DFT results

Calculations on TaWO5 (C2/c) with vdW-DF-cx (remark: doubtful: it includes the strain energy of another functional's geometry) yield an E_f of -2.5 eV per atom.

Measurements on Y2WO6 (P2/c) find a formation enthalpy of -2929 kJ/mol, or -3.373 eV/atom. With WC, we obtain for monoclinic yttrium oxytungstate (Y2WO6) (C2/m, #12) (remark: doubtful: it includes the strain energy of another functional's geometry) an E_f of -3.1 eV per atom.

Calculations on rhombohedral TiZr2S3Se3 (R3, #146) with PET-MAD-S 1.6+D3(BJ) (machine-learned potential) yield an E_f of -1.6 eV per atom.

Calculations on hexagonal ReMoTe4 (P-6m2, #187) with MACE-MPA-0 (machine-learned potential) (remark: doubtful: it includes the strain energy of another functional's geometry) yield an E_f of 0.0 eV per atom.